Calculated properties

We ran rVV10 on InSb2Se (R3m) and found that its volume is 30.3 Å³ per atom.
We ran r²SCAN on a neutral Ta vacancy defect (Vac_Ta) (site 2 of 2) in NbRh2Ta5 (P-4m2) (relative to the pure elements, supercell of 32 atoms) and found that its formation energy is 3.41 eV.
We ran evGW0@r2SCAN on the (11-20) surface of GaAlPAs (P3m1) (5.9 Å film) and found that its calculated band gap is 2.38 eV.
We ran r²SCAN on Ba3CaMg (Cmcm) and found that its density of states within about 0.2 eV of the Fermi level is 1.437 states/eV per atom.
We ran GGA-PBEsol on Ir substituting for Co (next to 7 Si) in Ru3Co5Si8 (R3) (1 in 10) (remark: doubtful: the average over energy may be far from the value at the Fermi level itself, and can even change the other way) and found that its density of states within about 0.4 eV of the Fermi level is 0.577 states/eV per atom.
When a Pb atom occupying a Ga lattice site (Pb_Ga) in AsGaInSb (P-4m2) (with 25% lead) is calculated with HSE06, the calculated gap between filled and empty levels is 0.000 eV.
When Co3Mo2Nb2 (P3m1) is calculated with SOGGA (remark: doubtful), the density of states within about 0.4 eV of the Fermi level is 1.014 states/eV per atom and the energy of mixing from Mo4Co3 and Nb4Co3 in the P6/mmm structure is -19.58 meV/atom.
When the GaS2SbTe(010) surface (Cc) (13.9 Å thick film) is calculated with N12, the electron affinity is 3.92 eV.
When AlLa12Sn3 (P4/mmm) is calculated with OFR2, the density of states within about 0.4 eV of the Fermi level is 1.219 states/eV per atom.
When a neutral Ga vacancy (next to 3 As and 1 Sb) in In2Ga4As5Sb (C2) (24-atom cell, from the pure elements) is calculated with GGA-PBEsol (remark: doubtful: it relaxed to a cell whose proportions differ from the given one's by over 8%), the formation energy is 2.26 eV.
We ran HSE06 on the Rh2Y2Zn(010) surface (C2/c) (10.6 Å thick film) and found that its density of states within about 0.2 eV of the Fermi level is 0.454 states/eV per atom.
We ran OFR2 on a S atom occupying a Se lattice site (S_Se) (site 1 of 2) in SbSc5Se4 (C2/m) (1 of 12 replaced) and found that its density of states within about 0.4 eV of the Fermi level is 0.569 states/eV per atom.
We ran GGA-PBEsol on a neutral Pt-on-Y antisite defect (Pt_Y) in MgPt6Y (P4/mmm) (relative to the pure elements, supercell of 32 atoms) and found that its formation energy is 4.30 eV.
When AlRu4Ta3 (P4/mmm) is calculated with r²SCAN, the lattice constant a is 3.073 Å, the lattice constant c is 12.86 Å, the density is 13.32 g/cm³, the mean distance to the nearest neighbour is 2.682 Å and the shortest distance between two atoms is 2.645 Å.
We ran PET-OMat-S (machine-learned potential) on a neutral Ir-on-Ru antisite defect (Ir_Ru) in Ir3Ru (Pm-3m) (Ru-rich case, periodic cell with 32 atoms) and found that its formation energy is 0.14 eV.
When the Ir4Ru5(100) surface (I4/mmm) (4.0 Å thick film) is calculated with GGA-PBEsol, the density of states within about 0.2 eV of the Fermi level is 1.165 states/eV per atom.